DFT results

We ran r2SCAN meta-GGA on Ho2Si2O7 (P-1) and found that its formation energy is -3.53 eV per atom.

We ran r2SCAN meta-GGA on Sc5HfNi6 (Immm) and found that its mean interband ε2 from 800 to 2500 nm is 12.